a collision-limit estimate on r²SCAN-D4//PBE0-D3(BJ) predicts that the gas-phase reaction Pt(OAc)2 → Pt(OAc) + OAc (remark: not checked against measurements) has a log₁₀ of the upper-bound high-pressure-limit rate coefficient in s⁻¹ at 200 °C of -28.4, a log₁₀ of the upper-bound high-pressure-limit rate coefficient in s⁻¹ at 300 °C of -19.7 and a log₁₀ of the upper-bound high-pressure-limit rate coefficient in s⁻¹ at 400 °C of -13.6.
a collision-limit estimate on CCSD(T)//PBE0-D3(BJ) predicts that the gas-phase reaction SnCl2(OMe2) → SnCl2 + Me2O (remark: not checked against measurements) has a log₁₀ of the upper-bound high-pressure-limit rate coefficient in s⁻¹ at 200 °C of 9.6, a log₁₀ of the upper-bound high-pressure-limit rate coefficient in s⁻¹ at 300 °C of 11.0 and a log₁₀ of the upper-bound high-pressure-limit rate coefficient in s⁻¹ at 400 °C of 11.9.
a collision-limit estimate on CCSD(T)//PBE0-D3(BJ) gives the gas-phase reaction [GaCl2(OiPr)]2 → 2 GaCl2(OiPr) (remark: not checked against measurements) a log₁₀ of the upper-bound high-pressure-limit rate coefficient in s⁻¹ at 200 °C of -5.6, a log₁₀ of the upper-bound high-pressure-limit rate coefficient in s⁻¹ at 300 °C of -0.9 and a log₁₀ of the upper-bound high-pressure-limit rate coefficient in s⁻¹ at 400 °C of 2.4.
a collision-limit estimate on r²SCAN-D4//PBE0-D3(BJ) gives the gas-phase reaction GaBr3(NMe3) → GaBr3 + NMe3 (remark: not checked against measurements) a log₁₀ of the upper-bound high-pressure-limit rate coefficient in s⁻¹ at 200 °C of 2.8, a log₁₀ of the upper-bound high-pressure-limit rate coefficient in s⁻¹ at 300 °C of 5.6 and a log₁₀ of the upper-bound high-pressure-limit rate coefficient in s⁻¹ at 400 °C of 7.6.
a collision-limit estimate on ωB97M(2)//PBE0-D3(BJ) predicts that the gas-phase reaction SnH2(NH3) → SnH2 + NH3 (remark: not checked against measurements) has a log₁₀ of the upper-bound high-pressure-limit rate coefficient in s⁻¹ at 200 °C of 7.3, a log₁₀ of the upper-bound high-pressure-limit rate coefficient in s⁻¹ at 300 °C of 8.9 and a log₁₀ of the upper-bound high-pressure-limit rate coefficient in s⁻¹ at 400 °C of 10.0.
a collision-limit estimate on ωB97M-V//PBE0-D3(BJ) predicts that the gas-phase reaction TaCl3(OiPr)2 → TaCl2(OiPr)2 + Cl (remark: not checked against measurements) has a log₁₀ of the upper-bound high-pressure-limit rate coefficient in s⁻¹ at 200 °C of -26.7, a log₁₀ of the upper-bound high-pressure-limit rate coefficient in s⁻¹ at 300 °C of -19.0 and a log₁₀ of the upper-bound high-pressure-limit rate coefficient in s⁻¹ at 400 °C of -13.5.
a collision-limit estimate on ωB97M(2)//PBE0-D3(BJ) predicts that the gas-phase reaction LaCl3(PH3) → LaCl3 + PH3 (remark: not checked against measurements) has a log₁₀ of the upper-bound high-pressure-limit rate coefficient in s⁻¹ at 200 °C of 9.7, a log₁₀ of the upper-bound high-pressure-limit rate coefficient in s⁻¹ at 300 °C of 11.0 and a log₁₀ of the upper-bound high-pressure-limit rate coefficient in s⁻¹ at 400 °C of 11.9.
a collision-limit estimate on CCSD(T)//PBE0-D3(BJ) predicts that the gas-phase reaction Ru(CO)4(PF3) → Ru(CO)4 + PF3 (remark: not checked against measurements) has a log₁₀ of the upper-bound high-pressure-limit rate coefficient in s⁻¹ at 200 °C of 3.0, a log₁₀ of the upper-bound high-pressure-limit rate coefficient in s⁻¹ at 300 °C of 5.7 and a log₁₀ of the upper-bound high-pressure-limit rate coefficient in s⁻¹ at 400 °C of 7.6.
a collision-limit estimate on ωB97M-V//PBE0-D3(BJ) gives the gas-phase reaction AsMe2(OEt) → AsMe2 + OEt (remark: not checked against measurements) a log₁₀ of the upper-bound high-pressure-limit rate coefficient in s⁻¹ at 200 °C of -12.7, a log₁₀ of the upper-bound high-pressure-limit rate coefficient in s⁻¹ at 300 °C of -7.1 and a log₁₀ of the upper-bound high-pressure-limit rate coefficient in s⁻¹ at 400 °C of -3.1.
a collision-limit estimate on CCSD(T)//PBE0-D3(BJ) predicts that the gas-phase reaction Sb(vinyl)Cl2 → SbCl2 + vinyl (remark: not checked against measurements) has a log₁₀ of the upper-bound high-pressure-limit rate coefficient in s⁻¹ at 200 °C of -11.5, a log₁₀ of the upper-bound high-pressure-limit rate coefficient in s⁻¹ at 300 °C of -6.2 and a log₁₀ of the upper-bound high-pressure-limit rate coefficient in s⁻¹ at 400 °C of -2.5.
a collision-limit estimate on ωB97M(2)//PBE0-D3(BJ) predicts that the gas-phase reaction [Ta(NH2)5]2 → 2 Ta(NH2)5 (remark: not checked against measurements) has a log₁₀ of the upper-bound high-pressure-limit rate coefficient in s⁻¹ at 200 °C of 4.9, a log₁₀ of the upper-bound high-pressure-limit rate coefficient in s⁻¹ at 300 °C of 7.8 and a log₁₀ of the upper-bound high-pressure-limit rate coefficient in s⁻¹ at 400 °C of 9.7.
a collision-limit estimate on r²SCAN-D4//PBE0-D3(BJ) predicts that the gas-phase reaction VO(OiPr)3 → V(OiPr)3 + O (remark: not checked against measurements; the functionals disagree widely) has a log₁₀ of the upper-bound high-pressure-limit rate coefficient in s⁻¹ at 200 °C of -53.3, a log₁₀ of the upper-bound high-pressure-limit rate coefficient in s⁻¹ at 300 °C of -40.6 and a log₁₀ of the upper-bound high-pressure-limit rate coefficient in s⁻¹ at 400 °C of -31.6.
a collision-limit estimate on PBE0-D3(BJ) gives the gas-phase reaction ZnHCl → ZnH + Cl (remark: not checked against measurements) a log₁₀ of the upper-bound high-pressure-limit rate coefficient in s⁻¹ at 200 °C of -32.9, a log₁₀ of the upper-bound high-pressure-limit rate coefficient in s⁻¹ at 300 °C of -24.3 and a log₁₀ of the upper-bound high-pressure-limit rate coefficient in s⁻¹ at 400 °C of -18.3.
a collision-limit estimate on r²SCAN-D4//PBE0-D3(BJ) gives the gas-phase reaction Mg(acac)2(py) → Mg(acac)2 + pyridine (acac: acetylacetonato, py: pyridine) (remark: not checked against measurements) a log₁₀ of the upper-bound high-pressure-limit rate coefficient in s⁻¹ at 200 °C of 11.3 and a log₁₀ of the upper-bound high-pressure-limit rate coefficient in s⁻¹ at 300 °C of 12.5.
a collision-limit estimate on CCSD(T)//PBE0-D3(BJ) gives the gas-phase reaction HfCl2(NH2)2 → HfCl(NH2)2 + Cl (remark: not checked against measurements) a log₁₀ of the upper-bound high-pressure-limit rate coefficient in s⁻¹ at 200 °C of -40.1, a log₁₀ of the upper-bound high-pressure-limit rate coefficient in s⁻¹ at 300 °C of -30.2 and a log₁₀ of the upper-bound high-pressure-limit rate coefficient in s⁻¹ at 400 °C of -23.2.
a collision-limit estimate on ωB97M(2)//PBE0-D3(BJ) predicts that the gas-phase reaction InH2(SH) → InH2 + SH (remark: not checked against measurements) has a log₁₀ of the upper-bound high-pressure-limit rate coefficient in s⁻¹ at 200 °C of -19.7, a log₁₀ of the upper-bound high-pressure-limit rate coefficient in s⁻¹ at 300 °C of -13.3 and a log₁₀ of the upper-bound high-pressure-limit rate coefficient in s⁻¹ at 400 °C of -8.9.
a collision-limit estimate on r²SCAN-D4//PBE0-D3(BJ) gives the gas-phase reaction AsMe2 → AsMe + Me (remark: not checked against measurements) a log₁₀ of the upper-bound high-pressure-limit rate coefficient in s⁻¹ at 200 °C of -8.6, a log₁₀ of the upper-bound high-pressure-limit rate coefficient in s⁻¹ at 300 °C of -4.1 and a log₁₀ of the upper-bound high-pressure-limit rate coefficient in s⁻¹ at 400 °C of -0.9.
a collision-limit estimate on ωB97M-V//PBE0-D3(BJ) gives the gas-phase reaction GeHBr3 → GeHBr2 + Br (remark: not checked against measurements) a log₁₀ of the upper-bound high-pressure-limit rate coefficient in s⁻¹ at 200 °C of -16.4, a log₁₀ of the upper-bound high-pressure-limit rate coefficient in s⁻¹ at 300 °C of -10.5 and a log₁₀ of the upper-bound high-pressure-limit rate coefficient in s⁻¹ at 400 °C of -6.4.
a collision-limit estimate on ωB97M(2)//PBE0-D3(BJ) predicts that the gas-phase reaction ScCp2I → ScCp2 + I (remark: not checked against measurements) has a log₁₀ of the upper-bound high-pressure-limit rate coefficient in s⁻¹ at 200 °C of -23.4, a log₁₀ of the upper-bound high-pressure-limit rate coefficient in s⁻¹ at 300 °C of -16.4 and a log₁₀ of the upper-bound high-pressure-limit rate coefficient in s⁻¹ at 400 °C of -11.5.
a collision-limit estimate on r²SCAN-D4//PBE0-D3(BJ) predicts that the gas-phase reaction Zr(NMe2)3(SH) → Zr(NMe2)3 + SH (remark: not checked against measurements) has a log₁₀ of the upper-bound high-pressure-limit rate coefficient in s⁻¹ at 200 °C of -26.2, a log₁₀ of the upper-bound high-pressure-limit rate coefficient in s⁻¹ at 300 °C of -18.6 and a log₁₀ of the upper-bound high-pressure-limit rate coefficient in s⁻¹ at 400 °C of -13.3.
a collision-limit estimate on ωB97M-V//PBE0-D3(BJ) predicts that the gas-phase reaction Ir(allyl)(chd) → Ir(chd) + allyl (chd: 1,3-cyclohexadiene) (remark: not checked against measurements) has a log₁₀ of the upper-bound high-pressure-limit rate coefficient in s⁻¹ at 200 °C of -24.9, a log₁₀ of the upper-bound high-pressure-limit rate coefficient in s⁻¹ at 300 °C of -17.0 and a log₁₀ of the upper-bound high-pressure-limit rate coefficient in s⁻¹ at 400 °C of -11.5.
a collision-limit estimate on ωB97M-V//PBE0-D3(BJ) gives the gas-phase reaction GeCl3(OEt) → GeCl2(OEt) + Cl (remark: not checked against measurements) a log₁₀ of the upper-bound high-pressure-limit rate coefficient in s⁻¹ at 200 °C of -24.2, a log₁₀ of the upper-bound high-pressure-limit rate coefficient in s⁻¹ at 300 °C of -16.9 and a log₁₀ of the upper-bound high-pressure-limit rate coefficient in s⁻¹ at 400 °C of -11.8.
a collision-limit estimate on PBE0-D3(BJ) predicts that the gas-phase reaction CCl4 → CCl3 + Cl (remark: not checked against measurements) has a log₁₀ of the upper-bound high-pressure-limit rate coefficient in s⁻¹ at 200 °C of -11.9, a log₁₀ of the upper-bound high-pressure-limit rate coefficient in s⁻¹ at 300 °C of -6.7 and a log₁₀ of the upper-bound high-pressure-limit rate coefficient in s⁻¹ at 400 °C of -3.1.
a collision-limit estimate on r²SCAN-D4//PBE0-D3(BJ) predicts that the gas-phase reaction As(NH2)3 → As(NH2)2 + NH2 (remark: not checked against measurements) has a log₁₀ of the upper-bound high-pressure-limit rate coefficient in s⁻¹ at 200 °C of -11.8, a log₁₀ of the upper-bound high-pressure-limit rate coefficient in s⁻¹ at 300 °C of -6.5 and a log₁₀ of the upper-bound high-pressure-limit rate coefficient in s⁻¹ at 400 °C of -2.8.
a collision-limit estimate on CCSD(T)//PBE0-D3(BJ) predicts that the gas-phase reaction ZrCp2Cl2 → ZrCpCl2 + Cp (remark: not checked against measurements) has a log₁₀ of the upper-bound high-pressure-limit rate coefficient in s⁻¹ at 200 °C of -20.4, a log₁₀ of the upper-bound high-pressure-limit rate coefficient in s⁻¹ at 300 °C of -13.3 and a log₁₀ of the upper-bound high-pressure-limit rate coefficient in s⁻¹ at 400 °C of -8.2.
a collision-limit estimate on r²SCAN-D4//PBE0-D3(BJ) predicts that the gas-phase reaction ReCp(CO)2(NH3) → ReCp(CO)(NH3) + CO (remark: not checked against measurements) has a log₁₀ of the upper-bound high-pressure-limit rate coefficient in s⁻¹ at 200 °C of -14.5, a log₁₀ of the upper-bound high-pressure-limit rate coefficient in s⁻¹ at 300 °C of -8.8 and a log₁₀ of the upper-bound high-pressure-limit rate coefficient in s⁻¹ at 400 °C of -4.8.
a collision-limit estimate on r²SCAN-D4//PBE0-D3(BJ) gives the gas-phase reaction Y(mmp)3 → Y(mmp)2 + mmp (mmp: 1-methoxy-2-methyl-2-propoxo) (remark: not checked against measurements; the functionals disagree widely) a log₁₀ of the upper-bound high-pressure-limit rate coefficient in s⁻¹ at 200 °C of -35.2, a log₁₀ of the upper-bound high-pressure-limit rate coefficient in s⁻¹ at 300 °C of -25.4 and a log₁₀ of the upper-bound high-pressure-limit rate coefficient in s⁻¹ at 400 °C of -18.5.
a collision-limit estimate on r²SCAN-D4//PBE0-D3(BJ) gives the gas-phase reaction Zn(tBu)2 → Zn(tBu) + tBu (remark: not checked against measurements) a log₁₀ of the upper-bound high-pressure-limit rate coefficient in s⁻¹ at 200 °C of -2.1, a log₁₀ of the upper-bound high-pressure-limit rate coefficient in s⁻¹ at 300 °C of 1.8 and a log₁₀ of the upper-bound high-pressure-limit rate coefficient in s⁻¹ at 400 °C of 4.6.
a collision-limit estimate on PBE0-D3(BJ) predicts that the gas-phase reaction AuMe(CNMe) → AuMe + CNMe (CNMe: methyl isocyanide) (remark: not checked against measurements) has a log₁₀ of the upper-bound high-pressure-limit rate coefficient in s⁻¹ at 200 °C of -2.5, a log₁₀ of the upper-bound high-pressure-limit rate coefficient in s⁻¹ at 300 °C of 1.0 and a log₁₀ of the upper-bound high-pressure-limit rate coefficient in s⁻¹ at 400 °C of 3.4.
a collision-limit estimate on PBE0-D3(BJ) predicts that the gas-phase reaction In(Me-amd) → In + Me-amd (Me-amd: N,N'-dimethylacetamidinato) (remark: not checked against measurements; spin-orbit coupling is treated only roughly) has a log₁₀ of the upper-bound high-pressure-limit rate coefficient in s⁻¹ at 200 °C of -17.2, a log₁₀ of the upper-bound high-pressure-limit rate coefficient in s⁻¹ at 300 °C of -11.4 and a log₁₀ of the upper-bound high-pressure-limit rate coefficient in s⁻¹ at 400 °C of -7.3.
a collision-limit estimate on CCSD(T)//PBE0-D3(BJ) gives the gas-phase reaction GaEt3(OH2) → GaEt3 + H2O (remark: not checked against measurements) a log₁₀ of the upper-bound high-pressure-limit rate coefficient in s⁻¹ at 200 °C of 12.7.
a collision-limit estimate on CCSD(T)//PBE0-D3(BJ) predicts that the gas-phase reaction Ga(NMe2)(OH)2 → Ga(NMe2)(OH) + OH (remark: not checked against measurements) has a log₁₀ of the upper-bound high-pressure-limit rate coefficient in s⁻¹ at 200 °C of -29.9, a log₁₀ of the upper-bound high-pressure-limit rate coefficient in s⁻¹ at 300 °C of -21.5 and a log₁₀ of the upper-bound high-pressure-limit rate coefficient in s⁻¹ at 400 °C of -15.7.